## amorphous multicomponent oxide with In, Ga and Zn cations in a mole ratio of 1:3:6, Zn atom (bonded to 4 O; 3.32 Å from the defect) at an O vacancy with one H 3.7 Å away (charge -1; as H on metal; the missing O was bonded to 1 Ga and 3 Zn; the metals nearest to the vacant site are Ga at 1.3 Å, Ga at 1.7 Å, Zn at 2.3 Å, Zn at 3.3 Å and Zn at 3.4 Å)
r2SCAN results
remark: such values missed their lab check; a learned potential made the glass; metals trap two of the electrons, and in HSE06 such forms are almost never as stable as charge +1
QCC C_Q for Zn-67: 10.7 MHz
asymmetry η_Q of the quadrupole coupling tensor: 0.45

## amorphous multicomponent oxide with In, Ga and Zn cations in a mole ratio of 2:1:3, Zn atom (bonded to 4 O; 3.25 Å from the defect) at an O vacancy holding two H (charge 0; as two H on metals; the missing O was bonded to 2 In and 2 Zn; nearest metals In at 2.2 Å, In at 2.2 Å, Zn at 2.4 Å, Zn at 3.1 Å and Zn at 3.1 Å)
r2SCAN results
remark: such values missed their lab check; a learned potential made the glass
QCC C_Q for Zn-67: 30.1 MHz
asymmetry η_Q of the quadrupole coupling tensor: 0.19

## non-crystalline In-Zn oxide of metal composition In:Zn = 1:5, Zn atom (bonded to 4 O; 3.78 Å from the defect) at an O vacancy (charge 0; the missing O was bonded to 2 In and 2 Zn; nearest metals In at 1.7 Å, Zn at 1.9 Å, Zn at 2.1 Å, In at 2.9 Å and Zn at 3.2 Å)
LAK on r2SCAN geometries results
remark: such values missed their lab check; a learned potential made the glass; it may ionize in a larger cell
QCC C_Q for Zn-67: -14.0 MHz

## non-crystalline Ga-Zn oxide of metal composition Ga:Zn = 1:1, Zn atom (with a share of the trapped electrons; neighbours O at 2.03, 2.08 and 2.09 Å; nearest metal Ga at 2.50 Å; 1.66 Å from the defect) at an O vacancy holding one H (charge -1; as H on metal; the missing O was bonded to 2 Ga and 1 Zn; nearest metals Zn at 1.7 Å, Ga at 1.7 Å, Ga at 2.1 Å, Zn at 3.4 Å and Ga at 3.5 Å)
HSE06 on r2SCAN geometries results
remark: such values missed their lab check; a learned potential made the glass; metals trap two of the electrons
QCC C_Q for Zn-67: -17.9 MHz
asymmetry η_Q of the quadrupole coupling tensor: 0.39

## amorphous multicomponent oxide with In, Ga and Zn cations in a mole ratio of 4:1:1, Zn atom (bonded to 3 O; to 4 O without the defect; 2.43 Å from the defect) at interstitial H (charge -1; as a hydroxyl; nearest metals Zn at 2.4 Å, In at 2.5 Å, Zn at 2.7 Å, In at 2.8 Å and In at 3.0 Å)
r2SCAN results
remark: such values missed their lab check; a learned potential made the glass; it may ionize in a larger cell; metals trap two of the electrons, and in HSE06 such forms are almost never as stable as charge +1
QCC C_Q for Zn-67: 18.0 MHz
asymmetry η_Q of the quadrupole coupling tensor: 0.63

## non-crystalline In-Zn oxide of metal composition In:Zn = 1:2, Zn atom (bonded to 4 O at 1.96 to 2.06 Å), quenched structure 3, no defects
HSE06 on r2SCAN geometries results
remark: such values missed their lab check; a learned potential made the glass; the sign means little, as η is near 1
QCC C_Q for Zn-67: 11.9 MHz

## non-crystalline In-Zn oxide of metal composition In:Zn = 2:1, Zn atom (bonded to 4 O; 3.61 Å from the defect) at an O vacancy with one H 3.7 Å away (charge -1; as H on metal; the missing O was bonded to 1 In and 2 Zn; the metals nearest to the vacant site are Zn at 1.7 Å, In at 1.8 Å, Zn at 1.8 Å, Zn at 3.0 Å and In at 3.4 Å)
LAK on r2SCAN geometries results
remark: such values missed their lab check; a learned potential made the glass; it may ionize in a larger cell; metals trap two of the electrons, and in HSE06 such forms are almost never as stable as charge +1
QCC C_Q for Zn-67: 14.1 MHz

## amorphous multicomponent oxide with In, Ga and Zn cations in a mole ratio of 1:4:1, Zn atom (bonded to 4 O; to 5 O without the defect; 2.21 Å from the defect) at an O vacancy (charge 0; the missing O was bonded to 2 Ga and 1 Zn; nearest metals Ga at 1.5 Å, Ga at 1.6 Å, Zn at 2.2 Å, Zn at 3.6 Å and Zn at 3.6 Å)
HSE06 on r2SCAN geometries results
remark: such values missed their lab check; a learned potential made the glass
QCC C_Q for Zn-67: 21.4 MHz

## amorphous multicomponent oxide with In, Ga and Zn cations in a mole ratio of 1:1:2, Zn atom (bonded to 5 O; to 4 O without the defect; 4.00 Å from the defect) at an O vacancy with one H 3.1 Å away (charge -1; as H on metal; the missing O was bonded to 1 In, 1 Ga and 2 Zn; the metals nearest to the vacant site are In at 1.7 Å, In at 2.1 Å, Zn at 2.2 Å, Ga at 2.7 Å and Zn at 3.2 Å)
r2SCAN results
remark: such values missed their lab check; a learned potential made the glass; metals trap two of the electrons, and in HSE06 such forms are almost never as stable as charge +1; includes a lasting rearrangement of the glass
QCC C_Q for Zn-67: 33.7 MHz
asymmetry η_Q of the quadrupole coupling tensor: 0.88

## amorphous Ga-Zn oxide (Ga:Zn = 1:5), Zn atom (bonded to 4 O; 3.03 Å from the defect) at interstitial H (charge -1; as a hydroxyl; nearest metals Zn at 2.4 Å, Zn at 2.5 Å, Zn at 2.6 Å, Zn at 2.6 Å and Zn at 2.8 Å)
LAK on r2SCAN geometries results
remark: such values missed their lab check; a learned potential made the glass; it may ionize in a larger cell; metals trap two of the electrons, and in HSE06 such forms are almost never as stable as charge +1; includes a lasting rearrangement of the glass; the sign means little, as η is near 1
QCC C_Q for Zn-67: 19.5 MHz

## non-crystalline Ga-Zn oxide of metal composition Ga:Zn = 1:2, Zn atom (bonded to 4 O; 3.25 Å from the defect) at an O vacancy holding one H (charge +1; as H on metal; the missing O was bonded to 4 Zn; nearest metals Zn at 1.7 Å, Zn at 2.0 Å, Zn at 2.2 Å, Zn at 2.7 Å and Zn at 3.2 Å)
r2SCAN results
remark: such values missed their lab check; a learned potential made the glass
QCC C_Q for Zn-67: 25.1 MHz
asymmetry η_Q of the quadrupole coupling tensor: 0.82

## amorphous In-Ga-Zn oxide (In:Ga:Zn = 1:3:2), Zn atom (bonded to 4 O; 2.14 Å from the defect) at an O vacancy (charge +2; the missing O was bonded to 1 In, 1 Ga and 2 Zn; nearest metals Ga at 2.0 Å, Zn at 2.1 Å, Zn at 2.5 Å, In at 2.7 Å and Ga at 3.5 Å)
HSE06 on r2SCAN geometries results
remark: such values missed their lab check; a learned potential made the glass; includes a lasting rearrangement of the glass
QCC C_Q for Zn-67: 30.0 MHz

## amorphous multicomponent oxide with In, Ga and Zn cations in a mole ratio of 1:2:1, Zn atom (bonded to 4 O; to 5 O without the defect; 2.38 Å from the defect) at interstitial H (charge -1; as a hydroxyl; nearest metals Zn at 2.3 Å, Zn at 2.4 Å, Ga at 2.6 Å, Zn at 2.8 Å and Ga at 3.1 Å)
LAK on r2SCAN geometries results
remark: such values missed their lab check; a learned potential made the glass; metals trap two of the electrons, and in HSE06 such forms are almost never as stable as charge +1; the sign means little, as η is near 1
QCC C_Q for Zn-67: -17.6 MHz

## amorphous InGaZnO4 of low density (5.24 g/cm³), Zn atom (neighbours O at 1.94, 2.05 and 2.09 Å; H at 1.54 Å; nearest metal Ga at 2.70 Å; 1.54 Å from the defect) at an O vacancy with one H 2.5 Å away (charge -1; as H on metal; the missing O was bonded to 2 In and 2 Zn; the metals nearest to the vacant site are In at 1.7 Å, Zn at 1.8 Å, In at 2.1 Å, Zn at 2.3 Å and Ga at 3.4 Å)
r2SCAN results
remark: such values missed their lab check; a learned potential made the glass; it may ionize in a larger cell; metals trap two of the electrons, and in HSE06 such forms are almost never as stable as charge +1; the sign means little, as η is near 1
QCC C_Q for Zn-67: 41.2 MHz
asymmetry η_Q of the quadrupole coupling tensor: 0.98

## non-crystalline Ga-Zn oxide of metal composition Ga:Zn = 5:1, Zn atom (bonded to 5 O at 1.96 to 2.48 Å), quenched structure 6, no defects
r2SCAN results
remark: such values missed their lab check; a learned potential made the glass
QCC C_Q for Zn-67: 18.9 MHz
asymmetry η_Q of the quadrupole coupling tensor: 0.81

## amorphous multicomponent oxide with In, Ga and Zn cations in a mole ratio of 5:1:6, Zn atom (bonded to 4 O; to 5 O without the defect; 2.62 Å from the defect) at an O vacancy with one H 2.1 Å away (charge -1; as H on metal; the missing O was bonded to 2 In and 2 Zn; the metals nearest to the vacant site are In at 1.4 Å, Zn at 2.2 Å, Zn at 2.6 Å, Zn at 2.7 Å and In at 2.7 Å)
r2SCAN results
remark: such values missed their lab check; a learned potential made the glass; the structure isn't a minimum in HSE06; it may ionize in a larger cell; metals trap two of the electrons, and in HSE06 such forms are almost never as stable as charge +1
QCC C_Q for Zn-67: 36.1 MHz
asymmetry η_Q of the quadrupole coupling tensor: 0.22

## amorphous multicomponent oxide with In, Ga and Zn cations in a mole ratio of 1:1:4, Zn atom (with a share of the trapped electrons; neighbours O at 2.00, 2.01 and 2.03 Å; nearest metal Zn at 2.61 Å; 1.9 Å from the defect) at an O vacancy (charge 0; the missing O was bonded to 4 Zn; nearest metals Zn at 1.6 Å, Zn at 1.9 Å, Zn at 1.9 Å, Zn at 3.0 Å and In at 3.6 Å)
LAK on r2SCAN geometries results
remark: such values missed their lab check; a learned potential made the glass
QCC C_Q for Zn-67: 17.4 MHz
asymmetry η_Q of the quadrupole coupling tensor: 0.35

## non-crystalline In-Zn oxide of metal composition In:Zn = 1:3, Zn atom (neighbours O at 2.01, 2.04, 2.05 and 2.13 Å; H at 1.76 Å; nearest metal Zn at 2.78 Å; 1.76 Å from the defect) at an O vacancy holding one H (charge +1; as H on metal; the missing O was bonded to 1 In and 3 Zn; nearest metals Zn at 1.8 Å, Zn at 2.0 Å, In at 2.4 Å, Zn at 2.5 Å and Zn at 3.0 Å)
HSE06 on r2SCAN geometries results
remark: such values missed their lab check; a learned potential made the glass
QCC C_Q for Zn-67: -18.2 MHz
asymmetry η_Q of the quadrupole coupling tensor: 0.12

## amorphous In-Zn oxide (In:Zn = 1:1), Zn atom (bonded to 4 O; 3.75 Å from the defect) at interstitial H (charge -1; as H on metal; nearest metals Zn at 1.7 Å, Zn at 1.8 Å, Zn at 2.8 Å, Zn at 3.1 Å and In at 3.5 Å)
HSE06 on r2SCAN geometries results
remark: such values missed their lab check; a learned potential made the glass; usually not the lowest form at this charge
QCC C_Q for Zn-67: 15.7 MHz

## non-crystalline Ga-Zn oxide of metal composition Ga:Zn = 2:1, Zn atom (bonded to 4 O; 3.85 Å from the defect) at an O vacancy (charge 0; the missing O was bonded to 3 Ga; nearest metals Ga at 1.4 Å, Ga at 1.5 Å, Ga at 2.8 Å, Ga at 3.4 Å and Ga at 3.6 Å)
LAK on r2SCAN geometries results
remark: such values missed their lab check; a learned potential made the glass; includes a lasting rearrangement of the glass
QCC C_Q for Zn-67: 13.4 MHz